Calculated properties

rev-vdW-DF2 predicts that CH4 adsorbed on Al-terminated γ-TiAl(110) has a r(C–H) within the adsorbate of 1.10 Å.
rev-vdW-DF2 predicts that SiCl3CH3 adsorbed on Si-terminated tetragonal MoSi2(112) has a r(C–H) within the adsorbate of 1.10 Å, a r(C–Si) within the adsorbate of 1.85 Å and a maximum Si-Cl bond length within the adsorbate of 2.07 Å.
rev-vdW-DF2 predicts that CH4 adsorbed on Rh(111) has a r(C–H) within the adsorbate of 1.10 Å.
rev-vdW-DF2 gives C2H6 on N/Ti-terminated TiN(100) a r(C–H) within the adsorbate of 1.10 Å and a r(C–C) within the adsorbate of 1.52 Å.